trigonal cadmium metaarsenate [P$\bar{3}$1m], at 1.5 GPa
functional: PBEsol
a-axis lattice constant: 4.889 Å
c: 4.855 Å
D$_{calc}$: 5.920 g/cm³
mean NN distance: 1.906 Å
shortest Cd–neighbor distance in the first coordination shell: 2.299 Å
longest center-to-vertex distance in the Cd coordination polyhedron: 2.299 Å
measured: CdAs2O6 (PbSb2O6 type, P-31m) at ambient pressure: a = 4.83, c = 4.87 Å

alpha-zirconium, at 4.5 GPa
functional: PBEsol
a-axis lattice constant: 3.132 Å
c: 5.069 Å
D$_{calc}$: 7.035 g/cm³
mean NN distance: 3.113 Å
shortest Zr–neighbor distance in the first coordination shell: 3.113 Å
longest center-to-vertex distance in the Zr coordination polyhedron: 3.132 Å
measured: Zr (hcp, P63/mmc) at ambient pressure: a = 3.229, c = 5.141 Å; Zr (hexagonal, P63/mmc) at ambient pressure: density 6.49 g/cm³

rhombohedral LaAlO3 [R-3c], at 4 GPa
functional: PBEsol
a-axis lattice constant: 5.324 Å
c: 12.98 Å
D$_{calc}$: 6.689 g/cm³
mean NN distance: 2.007 Å
shortest Al–neighbor distance in the first coordination shell: 1.888 Å
longest center-to-vertex distance in the Al coordination polyhedron: 1.888 Å
measured: LaAlO3 (pseudocubic, R-3c) at ambient pressure: a = 3.792 Å (298 K, pseudocubic cell); LaAlO3 (rhombohedral perovskite, R-3c) at ambient pressure: density 6.51 g/cm³

NbSiC2 [P-4m2]
functional: PBEsol
a-axis lattice constant: 3.192 Å
c: 4.799 Å
D$_{calc}$: 4.924 g/cm³
mean NN distance: 1.960 Å